Task: estimate the DFT-HSE06 result for the N_O–F_O complex in periclase (MgO) (charge +1, spin 1/2, about C2 symmetry, nucleus: O with 6 Mg at 2.09 to 2.12 Å, 2.97 Å from the atom with the most spin, mean of 2 alike).
Answer: isotropic hyperfine parameter a for ¹⁷O -6.48 MHz, anisotropic ¹⁷O hyperfine coupling constant b (A∥ = a + 2b) -4.75 MHz, ¹⁷O CQ -0.40 MHz, asymmetry parameter η 0.43, ∫(ρ↑ − ρ↓) dV over the atom's Voronoi cell 0.026 electrons and s contribution to the site's PAW-sphere spin magnetisation 0.001 electrons

Q: What does DFT-HSE06 give for Pt_Zn in wurtzite ZnO (charge -1, spin 1/2, about Cs symmetry, nucleus: O with 4 Zn at 1.94 to 1.99 Å, 3.18 Å from the atom with the most spin)?
A: The isotropic hyperfine parameter a for ¹⁷O is -14.6 MHz, the anisotropic ¹⁷O hyperfine coupling constant b (A∥ = a + 2b) is -1.93 MHz, the ¹⁷O CQ is 0.61 MHz, the asymmetry parameter η is 0.35, the ∫(ρ↑ − ρ↓) dV over the atom's Voronoi cell is 0.014 electrons and the s contribution to the site's PAW-sphere spin magnetisation is 0.002 electrons.

Q: What does DD-PBE0 on HSE06 geometries give for the Zr_Al–Hf_Al complex in α-Al2O3 in R-3c (charge -1, spin 1/2, about C1 symmetry, nucleus: O with 2 Al at 1.74 to 1.84 Å, 1 Hf at 2.07 Å and 1 Zr at 2.14 Å, 2.14 Å from the atom with the most spin)?
A: The isotropic hyperfine parameter a for ¹⁷O is 0.90 MHz, the anisotropic ¹⁷O hyperfine coupling constant b (A∥ = a + 2b) is -3.72 MHz, the ¹⁷O CQ is -2.12 MHz and the ∫(ρ↑ − ρ↓) dV over the atom's Voronoi cell is 0.050 electrons.

Q: What does DFT-HSE06 give for Ir_Zr in baddeleyite (ZrO2) (charge +1, spin 1, about C1 symmetry, nucleus: O with 1 Ir at 1.98 Å and 2 Zr at 2.20 to 2.22 Å, 1.98 Å from the atom with the most spin) (remark: the ground state is unsure)?
A: The isotropic hyperfine parameter a for ¹⁷O is -5.03 MHz, the anisotropic ¹⁷O hyperfine coupling constant b (A∥ = a + 2b) is -9.41 MHz, the ¹⁷O CQ is -6.70 MHz, the asymmetry parameter η is 0.34, the ∫(ρ↑ − ρ↓) dV over the atom's Voronoi cell is 0.104 electrons and the s contribution to the site's PAW-sphere spin magnetisation is 0.002 electrons.

Q: What does DFT-HSE06 give for the Va_La–Ge_La complex in hexagonal La2O3 in P-3m1 (charge -1, spin 1/2, about C1 symmetry, nucleus: O with 5 La at 2.59 to 2.88 Å and 3 O at 2.66 to 2.97 Å, with the most spin) (remark: this charge is never the stable one)?
A: The isotropic hyperfine parameter a for ¹⁷O is -45.4 MHz, the anisotropic ¹⁷O hyperfine coupling constant b (A∥ = a + 2b) is -123 MHz, the ¹⁷O CQ is -14.9 MHz, the asymmetry parameter η is 0.02, the ∫(ρ↑ − ρ↓) dV over the atom's Voronoi cell is 0.844 electrons and the s contribution to the site's PAW-sphere spin magnetisation is 0.012 electrons.

Q: What does DD-PBE0 on HSE06 geometries give for the Ta_Hf–Sc_Hf complex in HfZrO4 in Pc (polar orthorhombic phase, Hf and Zr in alternate (001) planes, charge +1, spin 1/2, about C1 symmetry, nucleus: O with 2 Zr at 2.04 to 2.15 Å and 1 Hf at 2.15 Å, 2.76 Å from the atom with the most spin)?
A: The isotropic hyperfine parameter a for ¹⁷O is -4.84 MHz, the anisotropic ¹⁷O hyperfine coupling constant b (A∥ = a + 2b) is -4.64 MHz, the ¹⁷O CQ is 2.14 MHz and the ∫(ρ↑ − ρ↓) dV over the atom's Voronoi cell is 0.025 electrons.

Task: estimate the DD-PBE0 on HSE06 geometries result for the Hf_Y–Ca_Y complex in cubic Y2O3 (charge +1, spin 1/2, on the Y site with 6 O at a mean 2.28 Å and the Y site with 6 O at a mean 2.28 Å, about C1 symmetry, nucleus: O with 3 Y at 2.30 to 2.53 Å and 1 Ca at 2.51 Å, with the most spin).
Answer: isotropic hyperfine parameter a for ¹⁷O -36.7 MHz, anisotropic ¹⁷O hyperfine coupling constant b (A∥ = a + 2b) -119 MHz, ¹⁷O CQ -15.3 MHz and ∫(ρ↑ − ρ↓) dV over the atom's Voronoi cell 0.817 electrons

Task: estimate the r²SCAN on HSE06 geometries result for the Y_Hf–Ta_Hf complex in HfO2 in Pca2_1 (charge +1, spin 1/2, about C1 symmetry, nucleus: O with 3 Hf at 2.05 to 2.28 Å, 2.38 Å from the atom with the most spin) (remark: the electron may be partly the host's own; in a test radical the isotropic part was over 25% off the all-electron value).
Answer: isotropic hyperfine parameter a for ¹⁷O -45.8 MHz and anisotropic ¹⁷O hyperfine coupling constant b (A∥ = a + 2b) -44.3 MHz

Task: estimate the r²SCAN on HSE06 geometries result for the Zn_In–Ga_In complex in bixbyite In2O3 in Ia-3 (charge 0, spin 1/2, on the In site with 6 O at a mean 2.18 Å and the In site with 6 O at a mean 2.19 Å, about C1 symmetry, nucleus: O with 1 Ga at 2.12 Å and 2 In at 2.21 to 2.31 Å, with the most spin) (remark: a lower, rearranged state exists; in a test radical the isotropic part was over 25% off the all-electron value).
Answer: isotropic hyperfine parameter a for ¹⁷O -91.1 MHz and anisotropic ¹⁷O hyperfine coupling constant b (A∥ = a + 2b) -111 MHz

Task: estimate the DFT-HSE06 result for As on Ge's site next to N on O's site in rutile GeO2 in P42/mnm (charge +1, spin 1/2, about Cs symmetry, nucleus: O with 1 As at 1.86 Å and 2 Ge at 1.93 Å, 2.63 Å from the atom with the most spin, mean of 2 alike).
Answer: isotropic hyperfine parameter a for ¹⁷O -6.77 MHz, anisotropic ¹⁷O hyperfine coupling constant b (A∥ = a + 2b) -4.58 MHz, ¹⁷O CQ 8.52 MHz, asymmetry parameter η 0.53, ∫(ρ↑ − ρ↓) dV over the atom's Voronoi cell 0.023 electrons and s contribution to the site's PAW-sphere spin magnetisation 0.001 electrons

Q: What does DD-PBE0 on HSE06 geometries give for the H_i–Fe_Ga complex in monoclinic Ga2O3 (charge 0, spin 2, on the Ga site with 6 O at a mean 2.00 Å, about C1 symmetry, nucleus: O with 2 Ga at 1.80 to 1.89 Å and 1 Fe at 2.06 Å, 2.06 Å from the atom with the most spin)?
A: The isotropic hyperfine parameter a for ¹⁷O is -11.2 MHz, the anisotropic ¹⁷O hyperfine coupling constant b (A∥ = a + 2b) is -1.75 MHz, the ¹⁷O CQ is -4.44 MHz and the ∫(ρ↑ − ρ↓) dV over the atom's Voronoi cell is 0.046 electrons.

Task: estimate the r²SCAN on HSE06 geometries result for the H_i–Al_Ti complex in anatase TiO2 in I4_1/amd (charge +1, spin 1/2, about Cs symmetry, nucleus: O with 1 Al at 1.92 Å and 2 Ti at 2.08 to 2.35 Å, with the most spin) (remark: a lower, rearranged state exists; in a test radical the isotropic part was over 25% off the all-electron value).
Answer: isotropic hyperfine parameter a for ¹⁷O -100 MHz and anisotropic ¹⁷O hyperfine coupling constant b (A∥ = a + 2b) -122 MHz

Q: What does PBEsol on HSE06 geometries give for the Zr_Si–Hf_Si complex in alpha-quartz SiO2 (charge -1, spin 1/2, about C1 symmetry, nucleus: O with 1 Si at 1.59 Å and 1 Zr at 1.97 Å, 1.97 Å from the atom with the most spin) (remark: a lower, rearranged state exists)?
A: The isotropic hyperfine parameter a for ¹⁷O is -12.2 MHz, the anisotropic ¹⁷O hyperfine coupling constant b (A∥ = a + 2b) is -2.09 MHz, the ¹⁷O CQ is -2.42 MHz and the ∫(ρ↑ − ρ↓) dV over the atom's Voronoi cell is 0.022 electrons.

Task: estimate the DFT-HSE06 result for the Va_O–Si_Hf complex in hafnon (HfSiO4) (charge -1, spin 1/2, about C1 symmetry, nucleus: O with 1 Si at 1.61 Å and 1 Hf at 2.02 Å, 2.54 Å from the atom with the most spin).
Answer: isotropic hyperfine parameter a for ¹⁷O -22.3 MHz, anisotropic ¹⁷O hyperfine coupling constant b (A∥ = a + 2b) -5.38 MHz, ¹⁷O CQ -3.34 MHz, asymmetry parameter η 0.24, ∫(ρ↑ − ρ↓) dV over the atom's Voronoi cell 0.040 electrons and s contribution to the site's PAW-sphere spin magnetisation 0.003 electrons